Simulation summary

Compound; Case; Functional; Remark; Interatomic distance of the newly created Si-Si bond in the reaction product [Å]; new H-Si bond length in the product [Å]
clean Si(001)-(2×1) surface, ε_xx = ε_yy = −1.5%; reaction SiH4(g) → SiH3* + H* (dissociative adsorption) at the two atoms of one dimer (bare Si and bare Si), 2.29 nm² supercell; r2SCAN+rVV10; -; 2.34; 1.49
clean Si0.5Ge0.5(001)-(2×1), coherently strained to the Si lattice constant (−2.0%); reaction Si2H6(g) → Si2H5* + H* (dissociative adsorption) at the two atoms of one dimer (bare Si and bare Si), 2.36 nm² supercell; r2SCAN+rVV10; one random arrangement of the alloy; 2.34; 1.49